{"formula": "interstitial O at the (11-21)[1-100] symmetric tilt grain boundary in hcp Ti", "case": "one O atom per 0.25 nm² of GB area, tension normal to the GB at 0 K, lateral lattice parameters fixed, 36-site bicrystal, minimum width 5.1 Å, GB spacing 13 Å", "xc": "DFT-r2SCAN", "remark": "not checked against measurements; a lower structure of the boundary may exist; the cell's two boundaries interact; the boundary hardly binds this guest, so it's unlikely to reach this coverage; the boundary with O gave way in part first, so it may depend much on the loading steps; the boundary with O has a lower magnetic state at its highest stress; too small to tell from the scatter between runs", "ideal tensile strength change vs. pristine GB [%]": -4.1}